Simulation summary

An O atom (bonded to 3 In and 1 Zn; 3.70 Å from the defect) at an O vacancy (charge +2; the missing O was bonded to 2 In and 1 Zn; nearest metals Zn at 2.1 Å, In at 2.5 Å, In at 2.5 Å, Zn at 2.6 Å and In at 3.4 Å) in non-crystalline In-Zn oxide of metal composition In:Zn = 5:1 was studied in HSE06 on r²SCAN geometries (remark: such values missed their lab check; a learned potential made the glass), where its ¹⁷O NMR quadrupolar coupling parameter C_Q equals 3.05 MHz.
The band of the Si-O stretch of OH bonded to Ru and Si (mixed with the bend of CH bonded to two C and Ru; one mode per cell) at the reacting site before the step O-Ru(C5H5)* + H2O + H2O → O-Ru(OH)* + CpH + H2O (earlier: RuCp2 binds at O-H and loses Cp as CpH) on α-cristobalite SiO2(101) with a single-silanol density of 4.9 nm⁻² (1.6 nm² per periodic cell) was studied in r²SCAN+rVV10 (remark: not checked against measurements), where its IR intensity per cell from the dynamic dipole normal to the surface equals 60 km/mol.
The band of the skeletal bend at C bonded to three C and Pt (mixed with the Pt-C stretch of CH bonded to two C, Ir and Pt; the lower in wavenumber of 2 such; one mode per cell) at the reacting site after the step Pt(MeCp)Me3 → C9H15Pt* + H* (Pt(MeCp)Me3 dissociates at a C-H bond of the ring's methyl) on Ir(111), with a quarter layer of O in fcc hollows (2×2) (1.0 nm² cell) was studied in r²SCAN+rVV10 (remark: the product may have lower forms), where its relative weight of the specified vibration in the band equals 19 %.
the second intermediate in the NH2O⁻-mediated aqueous cleavage of the Si-Si bond of the silicon model cluster Si(SiH3)2F-SiH3 (3 further explicit waters, etchant at 1 mol/L, associative path; at this point: adduct) was studied in B3LYP-D4/C-PCM, where its Si–Si distance to the leaving group equals 2.428 Å.
an O vacancy holding one H in amorphous Sn-Zn oxide (Sn:Zn = 1:2) (site-averaged value) was studied in DD-PBE0 + transition-state theory with r²SCAN prefactors (remark: a learned potential made the glass; not checked against measurements), where its log10 k_hop(100 °C) in s⁻¹, minimum-E_a H migration between metal cations, defect charge +1 equals -10.7, its log10 k_hop(250 °C) in s⁻¹, minimum-E_a H migration between metal cations, defect charge +1 equals -3.8 and its log10 k_hop(400 °C) in s⁻¹, minimum-E_a H migration between metal cations, defect charge +1 equals 0.1.
Within hybrid DFT (HSE06), a substitutional Pt impurity adjacent to a substitutional Se impurity in diamond cubic silicon (total spin moment of 0 μB in the +2 charge state and 1 μB in the +1 charge state) (remark: such barriers missed their lab check, and real ones can be far lower) is found to have a Marcus barrier for electron capture in charge state +2 of 1.00 eV, a hole capture barrier E_b (classical, CCD, initial charge state q = +1) of 0.05 eV and an activation barrier for capture of a hole at charge +1, Marcus model of 0.05 eV.
interstitial O near the a-SiO2/a-InGaZnO4 interface (1.2 Å into the amorphous InGaZnO4 from interface 1, bonded to 1 In + 1 O at charge +2, bonded to 2 Ga + 1 In at charge -2, Fermi level at the VBM of amorphous InGaZnO4, against O2 molecules) was studied in HISS (remark: one site in one model; the defect moves or rebonds away from this site; not checked against measurements), where its formation energy of the 0 charge state equals 1.19 eV.
Within rev-vdW-DF2 on r²SCAN+rVV10 geometries, one N2 molecule in ZrSiO4 (amorphous) (at one cell's bottleneck, in a ring of 1 Zr, 6 Si and 7 O atoms, centred 1.69 Å from the nearest atom of the undisturbed glass, closest contact N to O 2.46 Å) (remark: not checked against measurements; a learned potential made the glass) is found to have a permeation barrier (highest point on the lowest-barrier path through the glass, relative to the free gas) of 2.00 eV and a bottleneck energy of the easiest diffusion path through the glass, relative to the most stable site of 2.18 eV.
Within rev-vdW-DF2, adsorbed CH3C(CH2)NC(CH2)NC(CH2)CH3 on the Al/Cu-terminated (001) facet of the η2 phase of CuAl (lattice parameters a > c > b) is found to have a nearest surface Al distance from adsorbate C of 2.10 Å, a nearest surface Al distance from adsorbate N of 1.98 Å, a longest carbon-carbon bond length in the adsorbate of 1.50 Å and a d_max(C-N) within the adsorbate of 1.43 Å.
the reactant complex of the gas-phase abstraction Cu(P(CH3)3)(acac) + Cl → Cu(CH3C(O)CHC(CH2)O)(P(CH3)3) + HCl (doublet; acac: acetylacetonate) was studied in ωB97M-V//ωB97X-D3(BJ) (remark: not checked against measurements), where its relative enthalpy at 298 K (vs. separated reactants) equals -228.8 kJ mol⁻¹.
near-interface oxygen vacancy in a-HfO2/a-In2O3 (d = 3.7 Å from interface 1 into a-In2O3, local coordination 3 × In) was studied in hybrid DFT (HSE06) (remark: one site in one model; a metastable level; the glass itself may hold the carrier; this method missed its lab check; includes rebonding), where its vertical transition level relative to the a-In2O3 valence band maximum, q = +1 → 0 equals 2.79 eV, its Franck-Condon relaxation energy in charge state 0 after the vertical transition from +1 equals 1.12 eV, its vertical transition level relative to the a-In2O3 valence band maximum, q = 0 → +1 equals 0.45 eV, its Franck-Condon relaxation energy in charge state +1 after the vertical transition from 0 equals 1.23 eV and its configuration coordinate displacement ΔQ for the +1/0 transition equals 18.5 amu^½ Å.
Within DFT (r2SCAN), C replacing O, plus added H, near the interface of an amorphous Al2O3 layer on amorphous InGaZnO4 (at a depth of 1.2 Å in amorphous InGaZnO4 from interface 1) (remark: one site in one model; one charge is only metastable; the glass itself may hold the carrier; the passivant doesn't stay bonded at the defect; includes a wider rearrangement of the stack; its depth differs with its charge; the same calculation in HSE06 missed its lab check) is found to have a thermodynamic charge-state transition energy (+5/+1) measured from the valence band top of amorphous InGaZnO4 of 2.18 eV and a thermodynamic charge-state transition energy (+1/-1) measured from the valence band top of amorphous InGaZnO4 of 2.37 eV.
Ga hopping between interstitial positions in cubic calcium fluoride [Fm-3m] (path: the lowest for long-range travel, charge +3) was studied in DFT-PBEsol (remark: depends on the cell's size; not checked against measurements), where its E_m equals 1.66 eV, its migration volume (positive if pressure raises the barrier) equals 14.5 Å³, its rate of change of the diffusion barrier with equibiaxial tensile strain in the (001) plane, lowest value over orientations equals -168 meV/%, its strain derivative of the migration barrier for biaxial strain in the (001) plane (tensile positive), maximum over orientations equals -62 meV/%, its min. dE_m/dε over orientations (uniaxial stress ∥ [110], tensile ε > 0) equals -168 meV/% and its largest (most positive) strain coefficient of the migration energy among orientations, under uniaxial tension along [110] equals 82 meV/%.
Within PBEsol ΔSCF on r²SCAN+rVV10 geometries, an F atom (bonded to C; one of 2 alike) of intact adsorbed CHF3 on fluorinated monoclinic HfO2(001) surface with 7.6 bridging F atoms per nm² (adsorbed at an areal density of 0.95/nm²) (remark: its lab check passed, but had no case like this; one of several forms of this termination; the surface is metastable, as it has a lower form) is found to have a binding energy E_b of the fluorine 1s level with respect to the vacuum level of the surface without adsorbates (calibrated to one measured line) of 694.22 eV.
Within r²SCAN-D4//ωB97X-D3(BJ), the metathesis reaction TaHF4 + AlH3 → TaH2F3 + AlH2F in the gas phase (remark: not checked against measurements) is found to have an enthalpy of reaction at 298 K of 3.4 kJ mol⁻¹.
Within DD-RSH-CAM, vanadium replacing Ti in tetragonal perovskite BTO (remark: the perfect host is probably unstable at 0 K) is found to have a minimum V–O interatomic distance in charge state -3 of 2.01 Å and a displacement of V from the lattice site in charge state -3 of 0.10 Å.
Within r²SCAN with HSE06 band edges, Pb replacing Li in LiNbO3-type lithium tantalate (dopant-favourable growth limit, (Δμ_Pb, Δμ_Li) = (0, -2.27) eV with respect to the elements) (remark: not checked against measurements) is found to have a defect formation energy of the +3 charge state for E_F at the valence band edge of -6.45 eV, a defect formation energy of the +2 charge state for E_F at the valence band edge of -3.74 eV, a defect formation energy of the +1 charge state for E_F at the valence band edge of -1.47 eV and a midgap formation energy of 1.25 eV.
Within DFT (r2SCAN), an O atom (bonded to 1 In and 2 Ga; 2.98 Å from the defect) at an O vacancy holding two H (charge 0; as two H on metals; the missing O was bonded to 2 In and 1 Ga; nearest metals Ga at 1.9 Å, Ga at 2.7 Å, In at 2.9 Å, Ga at 3.2 Å and In at 3.3 Å) in non-crystalline In-Ga oxide of metal composition In:Ga = 1:2 (remark: such values missed their lab check; a learned potential made the glass) is found to have a ¹⁷O NMR quadrupolar coupling parameter C_Q of 4.09 MHz and an EFG tensor asymmetry of 0.41.
Ge,Ti co-doped antipolar orthorhombic Pbca ZrO2 with 3.12% Ge and 3.12% Ti on the cation sites (no applied stress, one SQS realization with cell contents Zr30GeTiO64) was studied in r²SCAN+rVV10, where its Q_Bader(Ge), mean equals 2.49 e, its Q_Bader(Zr), mean equals 2.69 e, its Q_Bader(Ti), mean equals 2.35 e and its Q_Bader(O), mean equals -1.34 e.
Within PBEsol (partly with r²SCAN force constants) + T-matrix and Boltzmann transport, Ca on In's site in bixbyite In2O3 [Ia-3] (C2-symmetric In site, charge +1, no free-carrier scattering, 1e20 defects/cm³) (remark: the same calculation in r2SCAN missed its lab check on dopants that give free carriers; the defect's scattering is probably a little low) is found to have a ⟨τ_ph-def⁻¹⟩ at 0.5 THz of 0.10 ns⁻¹, a ⟨τ_ph-def⁻¹⟩ at 1 THz of 1.6 ns⁻¹, a ⟨τ_ph-def⁻¹⟩ at 1.5 THz of 8.8 ns⁻¹, a ⟨τ_ph-def⁻¹⟩ at 2 THz of 31 ns⁻¹, a ⟨τ_ph-def⁻¹⟩ at 3 THz of 61 ns⁻¹ and a ⟨τ_ph-def⁻¹⟩ at 4 THz of 70 ns⁻¹.
Within r²SCAN+rVV10, an S vacancy near the interface of amorphous Al2O3 on single-layer MoS2 (z = 1.5 Å into the ML MoS2 from interface 1, site with 3 Mo nearest neighbours) (remark: one site in one model; shallow levels aren't counted; a broken-symmetry spin state) is found to have a q_stable at E_F = E_V(monolayer MoS2) of 0.00 e and an energetically most favourable defect charge with the Fermi level at the CB edge of a single MoS2 layer of -1 e.
4H-SiC (P63mc) doped with manganese to 3.0×10²¹ cm⁻³ (6.25% of the carbon sites) (periodic dopant array (neutral), hexagonal site, first shell 4 Si, lattice not relaxed for doping (undoped r2SCAN), Cs point group at the site, without SOC) was studied in DFT (r2SCAN) (remark: not checked against measurements; another form is close in energy, and other methods may prefer it), where its computed mean energy of the second-lowest minority-spin impurity band in the gap above the valence band edge equals 0.76 eV, its computed bottom of the second-lowest minority-spin impurity band in the gap above the valence band edge equals 0.45 eV, its computed E_top of the second-lowest minority-spin gap impurity band, referenced to E_V equals 1.20 eV, its filling of the second-lowest minority-spin impurity band in the gap equals 100 %, its Mn share of the second-lowest minority-spin impurity band in the gap equals 58 % and its share of the second-lowest minority-spin intragap impurity band carried by the host atoms adjacent to the Mn dopant equals 18 %.
Within HSE06 on r²SCAN geometries, an O atom (bonded to 4 Zn; 3.44 Å from the defect) at an O vacancy (charge 0; the missing O was bonded to 1 In, 2 Ga and 1 Zn; nearest metals In at 1.6 Å, Ga at 2.0 Å, Zn at 2.1 Å, Ga at 2.2 Å and Zn at 3.6 Å) in a-InGaZnO (In:Ga:Zn = 1:3:2) (remark: such values missed their lab check; a learned potential made the glass) is found to have a ¹⁷O NMR quadrupolar coupling parameter C_Q of -2.12 MHz.
a single PtS2 sheet placed on a single polar sheet of CuBiP2S6 (√3×√3 on 1×1, 30° twist, polar layer lattice-matched by strain, its polarization P directed toward PtS2, contact at its Cu-side surface) was studied in rev-vdW-DF2 (remark: not checked against measurements; this method probably binds layers somewhat too strongly), where its interlayer binding energy equals 19.51 meV/Å^2.
Within LAK on r²SCAN geometries, an In atom (neighbours O at 2.13, 2.15, 2.18, 2.36 and 2.41 Å; H at 1.84 Å; nearest metal In at 3.00 Å; 1.84 Å from the defect) at an O vacancy holding one H (charge -1; as H on metal; the missing O was bonded to 3 In; nearest metals In at 1.8 Å, In at 2.2 Å, In at 2.2 Å, In at 2.9 Å and In at 3.6 Å) in a-InGaZnO (In:Ga:Zn = 10:1:1) (remark: such values missed their lab check, which had only other elements; a learned potential made the glass; it may ionize in a larger cell; metals trap two of the electrons, and in HSE06 such forms are almost never as stable as charge +1) is found to have a ¹¹⁵In NMR quadrupolar coupling parameter C_Q of 153 MHz and an EFG tensor asymmetry of 0.26.
An O atom (bonded to 2 Ga and 1 Zn; 3.91 Å from the defect) at an O vacancy holding one H (charge +1; as H on metal; the missing O was bonded to 2 Ga and 1 Zn; nearest metals Ga at 1.9 Å, Ga at 1.9 Å, Zn at 2.3 Å, Zn at 3.6 Å and Zn at 3.7 Å) in amorphous In-Ga-Zn oxide (In:Ga:Zn = 1:4:1) was studied in LAK on r²SCAN geometries (remark: such values missed their lab check; a learned potential made the glass), where its ¹⁷O NMR quadrupolar coupling parameter C_Q equals 5.39 MHz.
Within LAK on r²SCAN geometries, an O atom (bonded to 2 In and 1 Ga; 2.93 Å from the defect) at interstitial H (charge -1; as H on metal; nearest metals Ga at 1.5 Å, Ga at 2.6 Å, Ga at 2.8 Å, Ga at 3.4 Å and Zn at 3.4 Å) in a-InGaZnO (In:Ga:Zn = 1:2:1) (remark: such values missed their lab check; a learned potential made the glass; usually not the lowest form at this charge; includes a lasting rearrangement of the glass; the sign means little, as η is near 1) is found to have a ¹⁷O NMR quadrupolar coupling parameter C_Q of 3.93 MHz.
Within ωB97M-V/SMD//B3LYP-D4, the aqueous oxidation of the Si-Si bond of Si(SiH3)(OH)2-SiH3 (a cluster model of silicon) by HO2⁻ (1 further explicit water, etchant at 1 mol/L, multistep oxidation) (remark: this method missed its lab check; the change with temperature is unreliable; rough, as its top isn't a saddle; with so few waters the barrier may be far off) is found to have a largest free energy barrier at 80 °C measured from the reactants or any preceding minimum of 23.4 kJ mol⁻¹ and a log10 of the Eyring rate constant per bond (s⁻¹) at 80 °C and 1 M etchant of 9.4.
A Zn atom (bonded to 4 O; 2.71 Å from the defect) at an O vacancy holding two H (charge +2; as one H on metal and a hydroxyl; the missing O was bonded to 3 In and 1 Zn; nearest metals In at 2.1 Å, In at 2.1 Å, Zn at 2.5 Å, In at 2.6 Å and Zn at 3.2 Å) in amorphous In-Ga-Zn oxide (In:Ga:Zn = 2:1:3) was studied in LAK on r²SCAN geometries (remark: such values missed their lab check; a learned potential made the glass), where its ⁶⁷Zn quadrupolar coupling constant C_Q equals 27.3 MHz.
Within ωB97M-V/C-PCM//B3LYP-D4, the aqueous reaction of H3PO4 with SiF3–NHSi(OH)3 (a molecular model of silicon nitride) to cleave the Si–N linkage (3 additional explicit water molecules, 1 M etchant, associative mechanism) (remark: this method missed its lab check) is found to have a ΔG_RC relative to isolated reactants (T = 25 °C) of 20.6 kJ mol⁻¹, a Gibbs free energy of the first intermediate (adduct) relative to the separated reactants at 25 °C of 4.0 kJ mol⁻¹, a ΔG(separated reactants → TS2) at 25 °C (H transfer) of 41.3 kJ mol⁻¹, a relative free energy at 25 °C of the adduct formed as the second intermediate, with the sum of the isolated reactants set to zero of -12.0 kJ mol⁻¹, a TS3 free energy referenced to the free reactants (Si-O bond making, 25 °C) of 7.0 kJ mol⁻¹ and a free energy of adduct intermediate IM3 with respect to the isolated reactants at 25 °C of -22.1 kJ mol⁻¹.
Within hybrid DFT (HSE06), a Ga vacancy near the interface of Si3N4 on the polar faces of Al0.25Ga0.75N (5.8 Å into the Al0.25Ga0.75N from interface 1, the metal face, (0001), of Al0.25Ga0.75N against Si3N4, at a site bonded to 4 N) (remark: one site in one model; the defect moves or rebonds away from this site; this method missed its lab check; includes rebonding) is found to have a configuration coordinate displacement ΔQ for the +2/0 transition of 10.9 amu^½ Å.
interstitial H near the interface of SiO2 with GaN of either polarity (4.8 Å from interface 2 toward the GaN bulk, N-polar GaN(000-1) in contact with SiO2, +1 charge state bonded to 1 N, -1 charge state bonded to 3 Ga) was studied in HISS (remark: one site in one model; the same calculation in HSE06 missed its lab check), where its (+1/-1) charge transition level above the VBM of GaN equals 3.28 eV.